Calculated properties

With LAK, we obtain for Co4HfSi4Zr in Cmmm (at p = 2.5 GPa) a density of states within about 0.2 eV of the Fermi level of 0.401 states/eV per atom.